DFT results

- InAl3N2As2 (P3m1), +1.2% shear strain between [1-100] and [11-20]: MACE-MPA-0 (machine-learned potential) (remark: without LO-TO splitting) top optical phonon 659 cm⁻¹
- Ga3SnCN3 (Pm): AM05 mean electron mass 0.14 electron masses
- W3Ta intermetallic (Pmm2, no. 25): r2SCAN volume 16.6 Å³ per atom
- Ni4PtAl5 intermetallic (P4/mmm, no. 123): r2SCAN lowest optical phonon at the zone centre (negative if imaginary) 70.95 cm⁻¹
- Pt2IrAg intermetallic (Pmmm, no. 47): PBEsol volume 15.1 Å³ per atom
- CaLa2Hg3 intermetallic (P4/mmm, no. 123): HSEsol density of states within about 0.2 eV of the Fermi level 0.733 states/eV per atom
- Ga3InS2Se4 (P1, no. 1): PBEsol bulk modulus 30 GPa
- AsRhSe (P213, no. 198): PET-MAD-S 1.6 (machine-learned potential) energy of formation -0.66 eV per atom
- NdFeSi3 (I4mm): SevenNet-0 (machine-learned potential) (remark: without LO-TO splitting) top optical phonon 331 cm⁻¹
- Al3BP4 (P-4m2, no. 115): PET-OMAD-S (machine-learned potential) volume 18.0 Å³ per atom
- NO2SrV (Ima2, no. 46): mTASK theoretical band gap 0.00 eV
- CuSe (copper selenide) (Pmmn, no. 59): r²SCAN+D3(BJ) (remark: doubtful) mean Fermi velocity 5.127 10⁵ m/s
- elpasolite AgCl6Cs2Sb: LDA theoretical smallest direct gap 2.205 eV
- HgMg4SeTe4 (Imm2, no. 44): PBEsol mean electron mass 0.15 electron masses
- Ba4SiGeS4Se4 (Pm), +1.5% uniaxial strain along [010], other dimensions held: r²SCAN+D3(BJ)-ATM energy relative to the unstrained cell 1.292 meV/atom, uniaxial stress, positive in tension 0.930 GPa
- CoAu2CuSn2 (Immm), -0.75% uniaxial strain along [100]: PET-OMat-S (machine-learned potential) (remark: not the ground state) volume 18.1 Å³ per atom
- Cu3Au-type Ni3Pt: WC volume 11.7 Å³ per atom
- Y2In2Se5S (Cm): r²SCAN+D3(BJ)-ATM energy of formation -1.43 eV per atom
- PS2ScSe2 (C2, no. 5): r2SCAN (remark: doubtful) mean electronic relative permittivity 6.420, long-wavelength refractive index (mean over directions) 2.534
- GeIn4S2Sn (I-4, no. 82): HISS volume 28.8 Å³ per atom
- Cl6Rb2Se (Fm-3m, no. 225): r2SCAN density 3.023 g/cm³, mean distance to the nearest neighbour 2.668 Å, lattice constant a 10.05 Å, mean distance from the Se site to its 6 nearest neighbours 2.414 Å [lab value: density = 3.07 g/cm³ (cubic I1_1), a = 10 Å (K2PtCl6 type (J1_1))]
- CdZnO2 (P-4m2), on the lattice of MgZnO2: PBEsol (remark: doubtful) elastic constant C44 -279.4 GPa
- RuNi intermetallic (P-3m1, no. 164): r²SCAN+rVV10 volume 12.1 Å³ per atom
- TaRu3AlZn intermetallic (I4/mmm, no. 139): HSE06 bulk modulus 230 GPa
- Ti3Ga5 intermetallic (Pmmm, no. 47): PBEsol energy of formation -0.50 eV per atom
- AsBa2P3SrTl2 (Cm, no. 8): HSE06 (remark: doubtful) theoretical band gap 0.37 eV
- MgY2Zn (Fm-3m): optB86b-vdW volume 24.3 Å³ per atom
- LiCuIn2Te4 (lithium copper indium telluride) (I-42m, no. 121): r²SCAN+D3(BJ)-ATM (remark: without LO-TO splitting) top optical phonon 350 cm⁻¹
- NaLi2AcP2 (sodium lithium actinium phosphide) (P-3m1, no. 164), ε_biax = -1.5% in the (0001) plane: PBEsol (remark: doubtful) mean electronic relative permittivity 10.56, long-wavelength refractive index (mean over directions) 3.249
- Y2ZrP3 (yttrium zirconium phosphide) (I4/mmm, no. 139), ε_biax = -0.5% in the (001) plane: r²SCAN+SOC density of states within about 0.2 eV of the Fermi level 0.251 states/eV per atom, energy relative to the unstrained cell 0.935 meV/atom, mean in-plane stress, positive in tension -1.415 GPa
- anti-CdI2-type OTi2 (P-3m1, no. 164), applied [11-20]–[1-100] shear of +1.5%: HSE12s density of states within about 0.2 eV of the Fermi level 0.255 states/eV per atom, mean Fermi velocity 5.271 10⁵ m/s, energy relative to the unstrained cell 1.112 meV/atom, shear stress 2.117 GPa
- VWIrNi intermetallic (Pmmm, no. 47): HSE06 (remark: without LO-TO splitting) top optical phonon 277 cm⁻¹